r2SCAN meta-GGA gives an O atom (bonded to 1 In, 1 Ga and 1 Zn; 2.70 Å from the defect) at interstitial H (charge -1; as H on metal; nearest metals Zn at 1.7 Å, Ga at 1.9 Å, Ga at 2.8 Å, In at 2.8 Å and Zn at 2.9 Å) in amorphous indium gallium zinc oxide with an atomic ratio of In:Ga:Zn = 1:3:6 (remark: not checked against measurements; a learned potential made the glass; usually not the lowest form at this charge; without the cell's charged background, about 0.2 eV higher per unit of positive charge; with the core hole its sign may differ) an initial-state contribution to the O 1s binding energy shift from the average over O atoms in the defect-free film of -0.21 eV and an initial-state ΔBE(O 1s) vs. the same atom without the defect of 0.06 eV.
r2SCAN meta-GGA predicts that an O atom (neighbours Ga at 1.83 Å (which has 3 O), Ga at 1.88 Å (4 O), Zn at 2.01 Å (4 O); 1.74 Å from the defect) at an O vacancy (charge 0; the missing O was bonded to 1 In, 1 Ga and 1 Zn; nearest metals Zn at 2.1 Å, In at 2.3 Å, Ga at 2.5 Å, Ga at 2.6 Å and Zn at 3.2 Å) in amorphous indium gallium zinc oxide with an atomic ratio of In:Ga:Zn = 3:2:1 (remark: such values missed their lab check; a learned potential made the glass) has an oxygen-17 quadrupolar coupling C_Q of 4.52 MHz and an electric-field-gradient (EFG) asymmetry η of 0.33.
r2SCAN ΔSCF on r2SCAN+rVV10 geometries predicts that an O atom (in C4H10AlO4; bonded to 2 O) of the adsorbed product of the step O-AlMe(OiPr)* + O3 → O-Al(OiPr)(OOOMe)* (earlier: AlMe2(OiPr) monomer binds at O-H and loses Me as CH4) on hydroxylated α-Al$_{2}$O$_{3}$(0001) termination with 15.3 μ-OH/nm² (at a coverage of 0.73/nm²) (remark: its lab check passed, but had no case like this; the product may have lower forms; less sure, as electrons probably drifted into a level that the hole pulls down) has an O 1s binding energy (referenced to the vacuum level of the adsorbate-free surface, calibrated to one measured line) of 538.70 eV, an O 1s binding energy shift relative to the substrate peak of 4.46 eV and a screening component of the substrate-referenced oxygen 1s binding-energy shift of 0.17 eV.
transition-state theory on RPBE//r2SCAN+rVV10 gives the reaction O-AlMe2* + MeNH2 → O-AlMe(NHMe)* + CH4 (co-reactant's ligand exchange; following O-H* + AlMe3 → O-AlMe2* + CH4; the grafted Al is bonded to one O and one OH of the surface) on (101) surface of α-cristobalite SiO$_{2}$ with 4.9 Q³ silanols per nm² (slab area 1.63 nm² per cell) (remark: r2SCAN+rVV10 missed its lab check on barriers) a log10(k$_{f}$/s⁻¹) at 100 °C starting from the adsorbed pre-reaction complex of -1.2, a log10(k$_{f}$/s⁻¹) at 200 °C starting from the adsorbed pre-reaction complex of 1.6, a log10(k$_{f}$/s⁻¹) at 300 °C starting from the adsorbed pre-reaction complex of 3.4 and a log10(k$_{f}$/s⁻¹) at 400 °C starting from the adsorbed pre-reaction complex of 4.6.